Simulation summary

crystal & space group & case & method & remark & result \\
\hline
trigonal Fe$_{3}$RhPt$_{2}$ & P3m1, No. 156 & at the lattice parameters of Ru$_{3}$RhPt$_{2}$ & DFT-HSE06 & - & density of states within about 0.2 eV of the Fermi level 0.449 states/eV per atom; spin polarisation near the Fermi level -34.96 %; largest spin moment on one atom 3.357 μB \\
monoclinic Ti$_{3}$V$_{2}$N$_{4}$ & C2/m, No. 12 & at 12 GPa & r2SCAN+rVV10 & - & density of states within about 0.2 eV of the Fermi level 0.253 states/eV per atom \\
L12 ZrIr3 & Pm-3m & - & DFT-HSE06 & - & density of states within about 0.2 eV of the Fermi level 0.429 states/eV per atom; mean Fermi velocity 7.141 10⁵ m/s \\
Ca8Co & Fm-3m & -1.5% uniaxial strain along [110] & vdW-DF-C09 & doubtful & density of states within about 0.2 eV of the Fermi level 0.682 states/eV per atom \\
orthorhombic chromium ditelluride & Pnnm, No. 58 & under biaxial strain of +0.5% in the (001) plane & DFT-r2SCAN & not the ground state & density of states within about 0.2 eV of the Fermi level 0.556 states/eV per atom; largest spin moment on one atom 3.158 μB; energy relative to the unstrained cell 0.465 meV/atom; mean in-plane stress, positive in tension 0.622 GPa \\
cubic RuZn$_{7}$ & Fm$\bar{3}$m, No. 225 & under uniaxial strain of +1% in the [001] direction & DFT-r2SCAN & - & density of states within about 0.2 eV of the Fermi level 0.467 states/eV per atom; uniaxial stress, positive in tension 1.097 GPa \\
Nb3Mo2Ru5 & P4/mmm & - & r2SCAN+D3(BJ) & - & density of states within about 0.2 eV of the Fermi level 1.055 states/eV per atom \\
AuCuNiSn & Ama2 & - & DFT-r2SCAN & - & density of states within about 0.2 eV of the Fermi level 0.441 states/eV per atom \\
tetragonal YZrCo$_{2}$ & P4/mmm, No. 123 & - & rev-vdW-DF2+U & - & density of states within about 0.2 eV of the Fermi level 0.803 states/eV per atom; mean Fermi velocity 3.126 10⁵ m/s; spin polarisation near the Fermi level -9.14 %; largest spin moment on one atom 0.556 μB \\
tetragonal La$_{2}$Ni$_{4}$GaAl$_{3}$ & P$\bar{4}$m2, No. 115 & - & AM05 & - & density of states within about 0.2 eV of the Fermi level 0.793 states/eV per atom \\
orthorhombic Ag$_{2}$Te$_{3}$ & Fdd2, No. 43 & - & DFT-PBEsol & - & density of states within about 0.2 eV of the Fermi level 0.118 states/eV per atom \\
orthorhombic ordered MnSe$_{0.5}$Te$_{0.5}$ & Pmmn, No. 59 & under biaxial strain of +3% in the (001) plane & SCAN+rVV10 & not the ground state & density of states within about 0.2 eV of the Fermi level 0.135 states/eV per atom; spin polarisation near the Fermi level 70.86 %; largest spin moment on one atom 4.528 μB \\
tetragonal Co$_{2}$FePd & P4/nmm, No. 129 & - & DFT-PBEsol & - & density of states within about 0.2 eV of the Fermi level 0.872 states/eV per atom; spin polarisation near the Fermi level -64.17 %; largest spin moment on one atom 2.631 μB; orbital moment of the most magnetic element 0.051 μB; shear modulus (Hill average) 89.85 GPa; Young's modulus (Hill average) 236.8 GPa \\
orthorhombic strontium molybdenum trioxide & - & under +4.5% shear between [100] and [001] & OFR2 & doubtful & density of states within about 0.2 eV of the Fermi level 0.415 states/eV per atom \\
rhombohedral PtWSe$_{4}$ & R$\bar{3}$m, No. 166 & - & rev-vdW-DF2 & - & density of states within about 0.2 eV of the Fermi level 0.259 states/eV per atom \\
monoclinic Zr$_{2}$InTe$_{4}$ & P2/m, No. 10 & - & optB88-vdW & - & density of states within about 0.2 eV of the Fermi level 0.459 states/eV per atom \\
orthorhombic RuSb & Pnma, No. 62 & under biaxial strain of +2.4% in the (010) plane & DFT (LDA) & - & density of states within about 0.2 eV of the Fermi level 0.859 states/eV per atom \\
orthorhombic Ti$_{5}$SnGa$_{2}$O$_{2}$ & Amm2, No. 38 & - & DFT-r2SCAN & - & density of states within about 0.2 eV of the Fermi level 0.498 states/eV per atom \\
LaTiPt2Ge2 & P-3m1 & - & LAK & - & density of states within about 0.2 eV of the Fermi level 0.597 states/eV per atom \\
rhombohedral MgHf$_{2}$C & R3m, No. 160 & at the lattice parameters of MgTi$_{2}$C & DFT-PBEsol & - & density of states within about 0.2 eV of the Fermi level 0.684 states/eV per atom; mean Fermi velocity 2.907 10⁵ m/s; elastic constant C11 292.1 GPa; elastic constant C12 134.0 GPa; elastic constant C13 113.9 GPa; elastic constant C33 275.1 GPa \\
hexagonal IrNi$_{5}$ & P$\bar{6}$2m, No. 189 & under biaxial strain of -0.75% in the (0001) plane & DFT-PBEsol & - & density of states within about 0.2 eV of the Fermi level 1.609 states/eV per atom; spin polarisation near the Fermi level -49.37 %; largest spin moment on one atom 0.682 μB; magnetocrystalline anisotropy (positive for an easy axis) 0.516 meV/atom; magnetocrystalline anisotropy per volume (positive for an easy axis) 7.509 MJ/m³; orbital moment of the most magnetic element -0.021 μB \\
monoclinic SrCaPd$_{2}$Al$_{4}$Si$_{2}$ & C2, No. 5 & - & MN15-L & - & density of states within about 0.2 eV of the Fermi level 0.261 states/eV per atom \\
A15 V$_{3}$Pd & - & - & DFT (LDA) & - & density of states within about 0.2 eV of the Fermi level 1.599 states/eV per atom \\
tetragonal Ni$_{2}$Mo$_{2}$Si$_{3}$Ge & P4mm, No. 99 & - & DFT-HSE06 & - & density of states within about 0.2 eV of the Fermi level 0.458 states/eV per atom \\